{"compound": "tetragonal HfAl₃", "space_group": "I4/mmm", "system": "interstitial Hf, with one Al atom displaced from its lattice site, D0_22 structure", "method": "PBEsol + dilute-defect thermodynamics", "remark": "not checked against measurements; may not be converged with the cell's size", "effective defect formation energy in the stoichiometric compound at low temperature [eV]": 2.20}
{"compound": "PtAl2", "space_group": "Fm-3m", "system": "interstitial Pt", "method": "r2SCAN + dilute-defect thermodynamics", "remark": "not checked against measurements", "effective defect formation energy in the stoichiometric compound at low temperature [eV]": 0.55}
{"compound": "Al3V", "space_group": "I4/mmm", "system": "V on Al's site, the 2b Al site, D022 structure", "method": "PBEsol + dilute-defect thermodynamics", "remark": "not checked against measurements; it's magnetic in only some functionals", "effective defect formation energy in the stoichiometric compound at low temperature [eV]": 1.29}
{"compound": "tetragonal titanium trialuminide", "space_group": "I4/mmm", "system": "Ti-on-Al antisite defect, Al sublattice 4d, Strukturbericht D0_22", "method": "RPBE + dilute-defect thermodynamics", "remark": "not checked against measurements", "effective defect formation energy in the stoichiometric compound at low temperature [eV]": 1.62}